{"compound": "clean Ru(0001)", "system": "pyridine adsorbed, lateral cell area: 1.01 nm²", "method": "r2SCAN+rVV10", "adsorption energy of the intact molecule, negative when bound [eV]": -2.79}
{"compound": "clean Mo(110)", "system": "bis(acetylacetonato)dioxomolybdenum adsorbed on a full inhibitor layer of bis(dimethylamino)dimethylsilane (bound by SiMe2(NMe2)2 → SiC6H17N2* + ½ H2; 2.0 per nm²), lateral cell area: 1.54 nm²", "method": "r2SCAN+rVV10", "remark": "not checked against measurements; it binds more strongly between the inhibitors; the adsorbed precursor is ionized, so this holds only at about one per cell", "adsorption energy of the intact molecule, negative when bound [eV]": -1.22}
{"compound": "dried non-crystalline SiO2 featuring exposed, strained Si sites and free OH groups at an areal density of 1.4 nm⁻²", "system": "BCl3 adsorbed, lateral cell area: 1.45 nm²", "method": "rev-vdW-DF2//r2SCAN+rVV10", "remark": "not checked against measurements; one patch of a glass that a learned potential made; the slab has a lower form", "adsorption energy of the intact molecule, negative when bound [eV]": -0.46}
{"compound": "clean Cu(111)", "system": "tricarbonyl(trimethylenemethane)ruthenium adsorbed on a full inhibitor layer of butylamine (bound by BuNH2 → C4H10N* + ½ H2; 6.1 per nm²), less one molecule per cell,, lateral cell area: 1.48 nm²", "method": "rev-vdW-DF2//r2SCAN+rVV10", "remark": "not checked against measurements", "adsorption energy of the intact molecule, negative when bound [eV]": -0.44}
{"compound": "amorphous Al2O3 film surface with an areal OH density of 7.2/nm²", "system": "MoO2Br2 adsorbed on a full inhibitor layer of aniline (bound by aniline + OH* → C6H6N* + H2O; 4.5 per nm²), lateral cell area: 1.11 nm²", "method": "r2SCAN+rVV10", "remark": "not checked against measurements; one patch of a glass that a learned potential made; the slab has a lower form", "adsorption energy of the intact molecule, negative when bound [eV]": -0.32}
{"compound": "amorphous HfO2 film surface with an areal OH density of 6.7/nm²", "system": "MoCl5 adsorbed, lateral cell area: 1.19 nm²", "method": "rev-vdW-DF2//r2SCAN+rVV10", "remark": "not checked against measurements; includes a rearrangement of the surface; one patch of a glass that a learned potential made", "adsorption energy of the intact molecule, negative when bound [eV]": -2.46}
{"compound": "non-crystalline Si3N4 with 4.3 surface NH2 and 4.3 surface NH per square nanometer", "system": "trichloro(cyclopentadienyl)hafnium adsorbed on a full inhibitor layer of acetic acid (bound by AcOH + NH2* → C2H3O2* + NH3; 4.3 per nm²), lateral cell area: 1.16 nm²", "method": "optB88-vdW//r2SCAN+rVV10", "remark": "not checked against measurements; one patch of a glass that a learned potential made; the slab has a lower form", "adsorption energy of the intact molecule, negative when bound [eV]": -1.05}
{"compound": "clean W(110)", "system": "2,2,6,6-tetramethyl-3,5-heptanedione (enol) adsorbed, lateral cell area: 1.48 nm²", "method": "rev-vdW-DF2//r2SCAN+rVV10", "remark": "this method missed its lab check on desorption", "adsorption energy of the intact molecule, negative when bound [eV]": -2.68}
{"compound": "amorphous InGaZnO4 film surface with an areal OH density of 6.9/nm²", "system": "HfCl4 adsorbed on a full inhibitor layer of butanethiol (bound by BuSH + OH* → C4H9S* + H2O; 5.2 per nm²), less one molecule per cell,, lateral cell area: 1.16 nm²", "method": "r2SCAN+rVV10", "remark": "not checked against measurements; includes a rearrangement of the surface; one patch of a glass that a learned potential made; the slab has a lower form", "adsorption energy of the intact molecule, negative when bound [eV]": -0.98}
{"compound": "pristine TiN(100)", "system": "bis(ethylcyclopentadienyl)ruthenium adsorbed on a full inhibitor layer of CF3COOH (bound by CF3COOH → C2O2F3* + ½ H2; 5.6 per nm²), less one molecule per cell,, lateral cell area: 1.78 nm²", "method": "r2SCAN+rVV10", "remark": "not checked against measurements", "adsorption energy of the intact molecule, negative when bound [eV]": -0.68}